Computed values

gaseous CoBr(CO)3, name: bromotricarbonylcobalt by B2GP-PLYP-D3(BJ)//ωB97X-D3(BJ) (remark: not checked against measurements; the double hybrid and the other functionals disagree; a ground state's spin is unsure; spin-contaminated) → vertical electron affinity (VEA) 0.31 eV
gaseous TeI3, name: tellurium triiodide by ωB97M-V//ωB97X-D3(BJ) (remark: not checked against measurements; probably a little low, as the bonds to iodine come out too short) → vertical electron affinity (VEA) 2.97 eV, first VDE of the corresponding monoanion 4.03 eV
gaseous CBrI, name: bromoiodomethylene by ωB97M-V//ωB97X-D3(BJ) (remark: not checked against measurements) → vertical electron affinity (VEA) 1.73 eV, EA (adiabatic) 2.07 eV, first VDE of the corresponding monoanion 2.33 eV
gaseous Mo(OH)2, name: dihydroxomolybdenum by B2GP-PLYP-D3(BJ)//ωB97X-D3(BJ) (remark: not checked against measurements; spin-contaminated) → vertical electron affinity (VEA) 0.56 eV, EA (adiabatic) 0.72 eV, first VDE of the corresponding monoanion 0.80 eV
gaseous Ir(CO), name: carbonyliridium by r²SCAN-D4//ωB97X-D3(BJ) (remark: not checked against measurements; includes a large, rough spin-orbit shift) → vertical electron affinity (VEA) 1.12 eV, EA (adiabatic) 1.28 eV, first VDE of the corresponding monoanion 1.29 eV
gaseous RuMeCl3, name: trichloro(methyl)ruthenium by B2GP-PLYP-D3(BJ)//ωB97X-D3(BJ) (remark: not checked against measurements; a ground state's spin is unsure; spin-contaminated) → vertical electron affinity (VEA) 2.31 eV, EA (adiabatic) 3.05 eV, first VDE of the corresponding monoanion 3.35 eV
gaseous CoCp(CO), name: carbonyl(cyclopentadienyl)cobalt by PBE0-D3(BJ)//ωB97X-D3(BJ) (remark: not checked against measurements; the double hybrid and the other functionals disagree) → vertical electron affinity (VEA) 0.36 eV
gaseous PtCl4, name: platinum tetrachloride by B2GP-PLYP-D3(BJ)//ωB97X-D3(BJ) (remark: not checked against measurements) → vertical electron affinity (VEA) 4.79 eV, EA (adiabatic) 4.95 eV, first VDE of the corresponding monoanion 5.03 eV